Ge3Sb4 [P31c] by SevenNet-l3i5 (machine-learned potential) => bulk modulus 22 GPa
Zn2GaAl3O8 [R-3m] by PBEsol => bulk modulus 198 GPa
LiAsI4 [C2/m] by PBEsol+D3 => bulk modulus 22 GPa
Mg7Mn [Fm-3m] by PBE (remark: not the ground state) => bulk modulus 38 GPa
VIr2NiSi4 [P4/mmm] by PET-OMat-S (machine-learned potential) => bulk modulus 207 GPa
YTaO4 [I-4m2] by LDA => bulk modulus 181 GPa
Nb2TiO6 [P-3m1] by SevenNet-0 (machine-learned potential) => bulk modulus 202 GPa
In6GaSbAs6 [R3m] by PET-OMat-S (machine-learned potential) => bulk modulus 48 GPa
CsCl-type SiRu [Pm-3m] by PET-OMat-S (machine-learned potential) => bulk modulus 249 GPa
NaGe2 [P-3m1] by PBEsol => bulk modulus 34 GPa
InAlSb2 [R3m], keeping the GaAlSb2 lattice by PET-OMat-S (machine-learned potential) => bulk modulus 65 GPa
HfS [P63mc] by PET-MAD-S 1.6 (machine-learned potential) => bulk modulus 110 GPa